r²SCAN predicts that Be4ThN4 (P42/mmc) has a D_calc of 6.22 g/cc, an energy relative to competing phases of 50 meV per atom and an E_coh of 5.79 eV per atom. r2SCAN+rVV10 predicts that Rb4LiSn2VO7 (R3m) has a D_calc of 3.96 g/cc, an energy relative to competing phases of 56 meV per atom and an E_coh of 4.47 eV per atom. r²SCAN gives Cd3SiAs2S2 (P-4m2) a D_calc of 4.86 g/cc, an energy relative to competing phases of 24 meV per atom and an E_coh of 2.92 eV per atom. r2SCAN+rVV10 gives La4C3 (I-43d) a D_calc of 6.55 g/cc, an energy relative to competing phases of 145 meV per atom and an E_coh of 5.83 eV per atom. r²SCAN gives Ta2Ru2SnTe (I-42d) a D_calc of 11.51 g/cc, an energy relative to competing phases of 55 meV per atom and an E_coh of 6.02 eV per atom. r2SCAN+rVV10 predicts that Zr6ZnSb (Fm-3m) has a D_calc of 7.25 g/cc, an energy relative to competing phases of 63 meV per atom, an E_coh of 5.38 eV per atom and a density of states at the Fermi level of 0.75 per eV per atom. r²SCAN gives YbNiRhAs2 (P4/nmm) a D_calc of 9.76 g/cc, an energy relative to competing phases of -13 meV per atom, an E_coh of 4.45 eV per atom and a density of states at the Fermi level of 0.77 per eV per atom. In experiments on ZnSnP2 (chalcopyrite, I-42d), the density is 4.53 g/cm³ (from lattice constants). r²SCAN predicts that ZnSnP2 (Cm) has a D_calc of 4.51 g/cc, an energy relative to competing phases of 25 meV per atom and an E_coh of 3.13 eV per atom. When HfO2 (monoclinic, P21/c) is measured, the cohesive energy is 7.81 eV per atom (atomization enthalpy at 298 K, thermochemical cycle). When HfO2 (phase not stated) is measured, the density is 10.108 g/cm³ (X-ray diffraction). r2SCAN+rVV10 gives rutile HfO2 a D_calc of 9.34 g/cc and an E_coh of 7.94 eV per atom. r²SCAN predicts that MgCdS2 (R32) has a D_calc of 2.82 g/cc, an energy relative to competing phases of 119 meV per atom and an E_coh of 3.29 eV per atom. r²SCAN gives Y6Al3O (Cmc21) a D_calc of 4.09 g/cc, an energy relative to competing phases of 87 meV per atom, an E_coh of 4.69 eV per atom and a density of states at the Fermi level of 0.68 per eV per atom. r2SCAN+rVV10 predicts that GdIn17As6TeSe35 (P1) has a D_calc of 5.47 g/cc, an energy relative to competing phases of 51 meV per atom and an E_coh of 3.29 eV per atom. r²SCAN predicts that SrGaAlSiO6 (P21/c) has a D_calc of 4.51 g/cc, an energy relative to competing phases of 54 meV per atom and an E_coh of 5.94 eV per atom. r2SCAN+rVV10 gives CsC8Te (P-1) a D_calc of 3.11 g/cc, an energy relative to competing phases of 61 meV per atom, an E_coh of 6.66 eV per atom and a density of states at the Fermi level of 0.14 per eV per atom. r²SCAN predicts that Tl3Lu3WO12 (R3) has a D_calc of 9.93 g/cc, an energy relative to competing phases of 14 meV per atom and an E_coh of 5.55 eV per atom. r²SCAN gives Lu7HfW11SbO48 (P1) a D_calc of 5.29 g/cc, an energy relative to competing phases of 28 meV per atom and an E_coh of 6.64 eV per atom. r²SCAN predicts that Sc3ZrC2SbHF (P63mc) has a D_calc of 5.04 g/cc, an E_coh of 5.63 eV per atom and a density of states at the Fermi level of 0.412 per eV per atom. r²SCAN predicts that SrCaCuScO3S (P4/nmm) has a D_calc of 4.41 g/cc, an energy relative to competing phases of 77 meV per atom and an E_coh of 5.61 eV per atom. r²SCAN gives Mg3Sc2Hf3O3N5 (P4/mmm) a D_calc of 7.80 g/cc, an E_coh of 6.40 eV per atom and a density of states at the Fermi level of 0.139 per eV per atom. r²SCAN gives WOsC (P63mc) a D_calc of 18.18 g/cc, an E_coh of 7.80 eV per atom and a density of states at the Fermi level of 0.242 per eV per atom. r²SCAN predicts that La3Cr2N6 (I4/mmm) has a D_calc of 6.77 g/cc, an energy relative to competing phases of 111 meV per atom, an E_coh of 5.51 eV per atom and a density of states at the Fermi level of 0.37 per eV per atom. When AlSb (F-43m) is measured, the density is 4.3 g/cm³ (zincblende, 300 K) and the cohesive energy is 165 kcal/mol (zincblende). r²SCAN gives zinc-blende AlSb a D_calc of 4.19 g/cc, an energy relative to competing phases of -270 meV per atom and an E_coh of 3.34 eV per atom. r²SCAN predicts that Ni9IrGe2 (Cmmm) has a D_calc of 10.63 g/cc, an energy relative to competing phases of 52 meV per atom, an E_coh of 4.84 eV per atom and a density of states at the Fermi level of 1.08 per eV per atom. r2SCAN+rVV10 gives ZrTi4MoO13 (C2/m) a D_calc of 4.28 g/cc, an energy relative to competing phases of 42 meV per atom and an E_coh of 6.75 eV per atom.